Relaxed structures from a DFT study of a Si dangling bond (backed by two Si and one O) near the interface of Al2O3 on Si(001)

They can include metastable forms and reference structures, such as a clean host or a free molecule. Learned potentials proposed many of the starting structures, and made any amorphous part.

A reaction's end (Al54H5O93Si104, charge -1), relaxed in HSE06:
256
Lattice="10.8885 0 0 0 10.8885 0 0.0498 0.3116 31.9149" pbc="T T T"
O 1.407 4.216 0.116
O 4 7.093 0.145
Si 5.078 5.923 0.54
Si 5.99 10.423 0.512
Si 8.352 2.585 0.551
Si 0.206 5.283 0.557
Si 10.678 0.469 0.681
Si 2.53 3.171 0.738
Si 7.718 8.762 0.678
Si 3.009 8.249 0.753
Si 6.853 1.337 1.849
Si 1.357 6.949 1.838
Si 9.531 4.164 1.902
Si 6.775 6.971 1.863
Si 9.485 9.71 1.894
Si 1.402 1.544 2.001
Si 4.091 4.334 1.994
Si 4.294 9.675 2.021
Si 5.501 2.834 3.165
Si 8.177 5.591 3.187
Si 0.015 8.317 3.191
Si 2.824 0.148 3.259
Si 10.868 2.858 3.349
Si 2.694 5.651 3.33
Si 8.194 0.14 3.36
Si 5.523 8.268 3.396
Si 4.142 1.534 4.615
Si 6.838 4.209 4.564
Si 9.54 6.958 4.578
Si 1.403 9.665 4.573
Si 9.547 1.497 4.707
Si 1.368 4.242 4.663
Si 4.09 6.952 4.694
Si 6.871 9.642 4.72
Si 0.059 0.121 5.981
Si 5.479 0.155 6.003
Si 2.758 2.87 5.984
Si 8.176 2.887 6.001
Si 5.479 5.554 5.967
Si 10.896 5.612 5.987
Si 2.735 8.33 6.001
Si 8.234 8.282 6.031
Si 1.404 1.49 7.348
Si 4.125 4.217 7.341
Si 6.839 6.914 7.35
Si 6.838 1.512 7.372
Si 9.549 4.24 7.355
Si 1.387 6.958 7.359
Si 4.105 9.677 7.358
Si 9.6 9.661 7.36
Si 2.749 0.132 8.724
Si 8.229 0.139 8.705
Si 0.025 2.854 8.697
Si 5.469 2.873 8.717
Si 2.772 5.582 8.693
Si 8.202 5.583 8.73
Si 0.05 8.318 8.73
Si 5.478 8.296 8.697
Si 1.4 4.218 10.037
Si 6.864 9.654 10.049
Si 4.115 1.498 10.055
Si 9.567 1.497 10.101
Si 6.846 4.216 10.082
Si 4.134 6.926 10.078
Si 9.564 6.972 10.069
Si 1.396 9.663 10.111
Si 5.519 0.159 11.377
Si 2.735 2.837 11.398
Si 0.05 5.601 11.378
Si 2.767 8.278 11.434
Si 0.028 0.128 11.486
Si 8.177 2.849 11.456
Si 5.532 5.596 11.454
Si 8.206 8.309 11.453
Si 4.155 4.161 12.704
Si 9.551 4.281 12.719
Si 4.192 9.66 12.692
Si 1.402 1.503 12.824
Si 6.825 1.469 12.844
Si 1.391 6.914 12.795
Si 6.905 6.945 12.866
Si 9.522 9.669 12.864
Si 2.831 5.506 14.032
Si 10.84 2.924 14.072
Si 5.531 8.382 14.127
Si 2.858 10.971 14.064
Si 5.44 2.843 14.17
Si 8.277 5.557 14.236
Si 10.889 8.259 14.169
Si 8.155 0.144 14.281
Si 4.17 6.931 15.309
Si 1.449 4.163 15.375
Si 1.44 9.659 15.372
Si 9.483 1.662 15.54
Si 6.804 4.207 15.514
Si 4.099 1.435 15.564
Si 9.622 6.927 15.692
Si 6.783 9.666 15.712
Si 0.44 0.584 16.417
Si 2.148 2.243 16.574
Si 2.679 8.124 16.631
Si 5.653 5.83 16.737
Si 0.536 5.777 16.778
Si 7.892 2.733 17.046
Si 8.05 8.149 17.037
Si 5.606 0.39 17.105
O 1.568 7.007 17.15
O 6.946 6.923 17.336
O 6.974 1.34 17.499
H 0.126 0.285 17.839
H 4.573 2.904 17.774
O 3.574 8.718 17.817
H 4.92 3.556 17.899
O 2.191 2.318 18.234
O 0.482 5.012 18.224
O 8.554 8.811 18.411
O 8.141 3.382 18.47
O 5.214 0.315 18.726
Al 6.283 6.108 19.059
Al 1.656 0.837 19.345
Al 1.163 3.612 19.281
O 1.469 10.031 19.285
Al 7.028 0.885 19.432
Al 3.769 8.225 19.467
O 8.785 0.635 19.639
O 2.603 4.677 19.576
O 5.441 7.553 19.556
O 0.395 2.051 19.741
O 7.904 5.698 19.709
O 5.596 4.688 19.838
Al 1.186 6.047 19.75
O 2.247 7.476 19.993
Al 8.639 9.676 19.98
O 10.683 7.189 20.074
Al 7.438 3.882 20.158
O 6.555 2.267 20.348
Al 0.851 8.773 20.357
O 6.88 10.166 20.361
O 2.992 0.989 20.503
Al 4.54 10.986 20.456
Al 9.825 1.662 20.646
Al 4.034 4.475 20.557
O 0.397 4.655 20.601
Al 9.047 6.685 20.617
O 4.338 9.299 20.749
O 10.182 9.639 20.827
Al 6.104 8.482 21.036
O 9.031 3.2 21.118
O 8.096 8.166 21.098
O 4.193 3.061 21.597
O 6.129 6.756 21.871
O 5.198 0.729 21.994
O 3.451 5.511 21.988
O 10.577 0.956 22.084
Al 2.95 1.861 22.052
Al 5.865 2.492 22.082
O 6.908 4.076 22.058
Al 10.383 4.525 22.083
O 9.046 5.743 22.138
O 1.389 9.193 22.112
O 1.645 3.073 22.375
Al 10.668 10.042 22.534
Al 4.679 6.499 22.751
O 6.274 9.154 22.793
O 7.375 1.692 22.921
Al 8.333 3.16 22.929
Al 2.189 4.654 22.922
Al 8.223 8.467 22.916
Al 6.693 10.935 22.935
O 0.723 5.619 23.022
Al 7.197 5.645 23.035
O 10.011 8.31 23.191
O 2.201 0.861 23.29
O 3.991 7.982 23.301
O 8.399 10.245 23.294
Al 0.512 1.924 23.403
O 10.106 3.242 23.358
Al 2.435 8.772 23.417
Al 0.04 7.001 23.936
O 5.262 2.73 23.974
O 5.49 5.582 23.995
O 7.718 7.153 23.99
O 7.985 4.394 24.262
Al 5.008 9.176 24.284
O 10.851 10.727 24.284
O 2.974 4.195 24.437
O 5.731 10.832 24.526
O 1.485 7.825 24.578
Al 4.746 4.221 24.688
O 3.169 9.736 24.773
Al 9.212 10.462 24.864
Al 2.051 0.423 25.038
Al 5.036 1.415 25.085
O 1.024 2.094 25.217
O 10.291 6.159 25.351
Al 8.882 5.094 25.561
O 3.398 1.556 25.651
Al 7.424 7.69 25.652
O 5.738 8.302 25.669
O 8.589 9.044 25.735
Al 2.335 3.133 25.804
O 8.585 0.596 26.203
Al 2.035 8.472 26.177
O 4.518 4.349 26.474
O 7.753 6.117 26.458
O 1.436 10.24 26.477
O 5.858 1.996 26.563
O 1.861 4.874 26.646
O 9.869 4.241 26.799
O 3.491 7.444 26.763
Al 0.285 5.768 26.913
Al 3.433 5.712 27.047
Al 7.356 1.367 27.158
O 0.823 7.538 27.18
Al 5.212 8.123 27.43
Al 8.245 9.765 27.376
O 2.785 2.864 27.691
Al 4.748 2.878 27.678
O 7.264 8.306 27.709
Al 0.42 10.868 27.774
Al 9.672 2.994 27.975
O 9.947 9.74 27.992
O 7.964 2.653 28.155
Al 7.636 6.606 28.176
O 7.063 10.903 28.225
O 10.634 1.544 28.324
O 5.677 6.551 28.271
O 4.705 9.427 28.407
Al 10.667 8.146 28.482
O 9.449 6.914 28.559
Al 1.915 4.217 28.715
O 0.504 5.249 28.682
O 4.453 1.368 28.804
O 3.344 5.276 28.821
Al 2.724 1.566 28.942
O 5.628 3.786 28.957
O 1.81 10.972 28.967
Al 5.47 10.763 29.131
O 7.975 5.237 29.298
Al 5.016 5.404 29.411
Al 7.314 3.643 29.521
Al 9.824 5.424 29.62
O 9.892 3.519 29.673
O 1.659 2.75 29.83
O 0.583 8.613 29.885
Al 10.885 2.111 30.147
Al 1.407 9.97 30.395
O 5.711 10.905 30.859
O 0.403 0.477 31.04
O 5.498 5.575 31.042
O 7.531 3.175 31.157
O 10.287 5.999 31.189
H 8.19 8.69 31.214
H 3.359 2.837 31.564
O 2.578 9.626 31.564
O 9.775 2.01 31.902
